Calculated properties

Formula & Symmetry & Case & Theory & Remark & Result \\
\hline
an O vacancy with added 2 H near the interface of amorphous La2O3 on amorphous SiO2 & - & 6.0 Å into the amorphous SiO2 from interface 1 & hybrid DFT (HSE06) & one site in one model; this method missed its lab check & isotropic part of the 29Si hyperfine tensor at the atom with the largest spin, charge state +1 -1340.2 MHz \\
amorphous gallium zinc oxide with an atomic Ga:Zn ratio of 1:1 & - & O atom (bonded to 3 Ga and 1 Zn; to 2 Ga and 1 Zn without the defect; 2.54 Å from the defect) at an O vacancy with one H 2.8 Å away (charge -1; as H on metal; the missing O was bonded to 2 Ga and 1 Zn; the metals nearest to the vacant site are Ga at 1.5 Å, Zn at 1.9 Å, Ga at 2.1 Å, Zn at 3.3 Å and Ga at 3.4 Å) & DFT (r2SCAN) & not checked against measurements; a learned potential made the glass; metals trap two of the electrons; without the cell's charged background, about 0.2 eV higher per unit of positive charge; with the core hole its sign may differ & initial-state O 1s core-level binding energy shift relative to the O average in the defect-free film -0.18 eV; O 1s binding energy shift in the initial-state approximation, relative to the same atom without the defect -0.73 eV \\
α-quartz SiO2 & P3221 & interstitial K neighboring B on the Si site (K_i–B_Si), charge +1, spin 1/2, about C1 symmetry, nucleus: B with 3 O at 1.35 to 1.38 Å, part of the defect, 2.79 Å from the atom with the most spin & PBEsol on HSE06 geometries & - & isotropic component of the boron-11 hyperfine interaction -0.56 MHz; axial part b of the boron-11 hyperfine tensor (where A∥ = a + 2b) 0.89 MHz; C_Q(¹¹B) 2.96 MHz; Voronoi spin population of the atom 0.000 electrons \\
adsorbate-free In2O3(111) in the bixbyite structure & - & B atom (in BCl2; bonded to 2 Cl, and to O of the surface) of reacted BCl3 (split into BCl2 (on O) and Cl (on In)), coverage = 0.56/nm2 & r²SCAN ΔSCF on r²SCAN+rVV10 geometries & not checked against measurements; other products may be lower & B 1s chemical shift referenced to the boron atom bonded to 3 Cl in the free BCl3 molecule -2.10 eV; initial-state contribution to the B 1s core-level shift relative to B bonded to 3 Cl in gas-phase BCl3 -0.99 eV; final-state relaxation contribution to the B 1s chemical shift from boron bonded to 3 chlorine atoms in the free BCl3 molecule -1.11 eV \\
amorphous indium zinc oxide with an atomic In:Zn ratio of 1:5 & - & In atom (neighbours O at 2.14, 2.17, 2.23, 2.31 and 2.34 Å; H at 1.81 Å; nearest metal Zn at 2.75 Å; 1.81 Å from the defect) at interstitial H (charge -1; as H on metal; nearest metals In at 1.8 Å, Zn at 1.8 Å, Zn at 2.8 Å, Zn at 2.9 Å and Zn at 3.0 Å) & DFT (r2SCAN) & not checked against measurements; a learned potential made the glass; usually not the lowest form at this charge; without the cell's charged background, about 0.2 eV higher per unit of positive charge; with the core hole its sign may differ & initial-state In 1s core-level binding energy shift relative to the In average in the defect-free film -0.23 eV; In 1s binding energy shift in the initial-state approximation, relative to the same atom without the defect -0.62 eV \\
InGaZnO4 (amorphous, low density, 4.75 g/cm³) & - & Ga atom (bonded to 4 O; 3.62 Å from the defect) at an O vacancy (charge +2; the missing O was bonded to 3 In and 1 Ga; nearest metals In at 2.0 Å, In at 2.2 Å, Ga at 2.4 Å, In at 2.8 Å and Zn at 3.6 Å) & DFT (r2SCAN) & such values missed their lab check; a learned potential made the glass; includes a lasting rearrangement of the glass & ⁷¹Ga NMR quadrupolar coupling parameter C_Q -21.7 MHz; η (EFG) 0.62 \\
SiC & F-43m & in uniaxial strain normal to (100), lateral lattice held & DFT (r2SCAN) & - & stored elastic energy at 18% elongation 393.8 meV per atom; stored elastic energy at 21% elongation 525.4 meV per atom; stored elastic energy at 24% elongation 671.8 meV per atom; stored elastic energy at 27% elongation 831.2 meV per atom; stored elastic energy at 30% elongation 1001.8 meV per atom \\
interstitial F in the subsurface of Co/Si-terminated CoSi2(110) & - & 4 F adatoms per cell (4.9 nm⁻²), the most weakly bound one moved to its preferred site between 2.15 and 4.3 Å deep while the rest remain adsorbed & rev-vdW-DF2 & metastable, as a structure with another adatom moved lies lower & F vib. freq. (fixed host, min. of 3 modes) 131 cm^-1; wavenumber ν̃ of the second highest of three localised fluorine vibrations in a static lattice 281 cm^-1; F vibrational frequency (highest of three modes, frozen lattice) 341 cm^-1 \\
Al3Ni2 & P-3m1 & vacancy-assisted Ca migration, substitutional on the Al site, paired with an Al vacancy, chemical potentials limited by the elemental phases or spontaneous vacancy formation, competing compounds neglected & PBEsol on r²SCAN geometries & the same calculation in r2SCAN missed its lab check; diffusion in real samples may be far faster & activation energy of diffusion with equilibrium vacancies, Ni-rich 2.57 eV; activation energy of diffusion with equilibrium vacancies, Al-rich 3.60 eV \\
HCO adsorbed on Ru(0001) already carrying 5.9 O adatoms per square nanometre & - & supercell area of 1.02 nm² & rev-vdW-DF2 & this method missed its lab check on clean surfaces; an adsorbed state may be short-lived & adsorption energy penalty vs. the clean surface (positive = weaker binding) 0.04 eV \\
ZnO & - & S on the O site neighboring Na on the Zn site (SO–NaZn), charge +3, C1 but nearly Cs symmetry, local vibrational mode: the 2nd highest of 6 found about its light atoms, an asymmetric O-S-O stretch & DFT (r2SCAN) & further local modes may be missing & KE(defect S)/KE(mode) 0.35; fractional contribution to the mode's kinetic energy from the larger contributor of 2 oxygen atoms 1.63 Å from the defect's sulfur 0.33; proportion of the vibrational mode's kinetic energy carried by an O neighbour 1.63 Å away from the S of the defect (lesser share of 2 such neighbours) 0.26; angle between the c axis and the displacement of the defect S atom 90 degrees \\
diamond cubic Si & Fd-3m & Cd on Si's site, net spin 2 μB at charge 0 and 1 μB at charge -1 & HISS & the spin is unsure; from an extrapolated curve; such barriers missed their lab check, and real ones can be far lower & height of the crossing point above the initial-state minimum in the configuration coordinate diagram, electron capture at q = 0 0.47 eV; classical barrier for hole capture at charge state -1 (configuration-coordinate diagram) 0.50 eV \\
aqueous conversion of [Zr(C8H4O4)(OH)2(H2O)3] (capped octahedral, singlet, ligand bound by 2 carboxyl O) to [Zr(C8H5O4)(OH)3(H2O)2] (octahedral, singlet, ligand bound by 1 carboxyl O, protonated at carboxyl O) & - & balanced by liquid water; ligand, in any protonation state: phthalate & LC-ωPBE-D3(BJ)/SMD//B3LYP-D4 with no outer waters & not checked against measurements & ΔG° at 25 °C 3.5 kJ/mol \\
AlH–F bond-breaking step AlHF* → AlH* + F* on Al-terminated D023-ZrAl3(110) & - & - & harmonic transition-state theory on r²SCAN+rVV10//rev-vdW-DF2 & the same calculation in rev-vdW-DF2 missed its lab check on barriers & log10 of the rate constant of the forward reaction in s⁻¹ at 200 °C 8.0; log10 of the rate constant of the forward reaction in s⁻¹ at 300 °C 8.9; log10 of the rate constant of the forward reaction in s⁻¹ at 400 °C 9.6; log₁₀(k_−1/s⁻¹), reverse step, per site with θ = 1 for each reacting adsorbate, T = 300 °C 9.2 \\
Al3Y & P63/mmc & antisite disorder, long-range order parameter 0.75, where 1 is ordered and 0 random & DFT-PBEsol & the lattice partly rebuilt itself on relaxing & d_min(Y–Y) 2.90 Å; closest Y···Al contact 2.76 Å; d_min(Al–Al) 2.47 Å \\
gaseous Zr(MeCp)Me & - & name: methyl(methylcyclopentadienyl)zirconium & CCSD(T)//ωB97X-D3(BJ) & not checked against measurements & vertical ionization energy 5.93 eV; adiabatic ionization energy (AIE) 5.71 eV; vertical electron affinity 0.37 eV \\